Simulation summary

| formula | case | theory | remark | result |
|---|---|---|---|---|
| SiF₃I* on Co/Si-terminated CoSi(100) | - | RPBE//rev-vdW-DF2 | the same calculation in rev-vdW-DF2 missed its lab check | E_ads (negative if bound) -0.04 eV; E_form using HF, SiH₄, HI and H₂ gases as references -4.02 eV |
| gas-phase dissociative electron attachment e⁻ + Hthd → (CH3)3CC(O)CHC(OH)C(CH2)(CH3)2 + H⁻ | parent molecule: 2,2,6,6-tetramethyl-3,5-heptanedione (enol) | B2GP-PLYP-D3(BJ)//ωB97X-D3(BJ) | not checked against measurements | minimum energy thermochemically required for the reaction at 0 K 3.75 eV |
| Pca2_1 HfO₂:Si (6.25% of cation sites) with the dopants placed in successive adjacent cation planes perpendicular to the polar phase's c axis | stress-free, Hf30Si2O64 cell, single domain, axis 1 the long one and 3 along the polarization as counted from fluorite | HSE06 | not checked against measurements | d33,f of a substrate-clamped film along the c axis -3.92 pm/V |
| non-crystalline InGaZnO₄ formed by cooling at 270 kelvin per picosecond | In atom (with a share of the trapped electrons; neighbours O at 2.13, 2.21, 2.25, 2.55 and 2.56 Å; nearest metal Ga at 2.62 Å; 2.05 Å from the defect) at an O vacancy holding one H (charge -1; as H on metal; the missing O was bonded to 1 In, 1 Ga and 2 Zn; nearest metals Zn at 1.8 Å, In at 2.0 Å, Ga at 2.2 Å, Zn at 2.3 Å and In at 3.4 Å) | LAK ΔSCF on r2SCAN geometries | not checked against measurements; a learned potential made the glass; it may ionize in a larger cell; metals trap two of the electrons, and in HSE06 such forms are almost never as stable as charge +1; includes a lasting rearrangement of the glass; without the cell's charged background, about 0.2 eV higher per unit of positive charge | In 3d chemical shift in binding energy, referenced to the average of all In sites in the defect-free film -0.61 eV |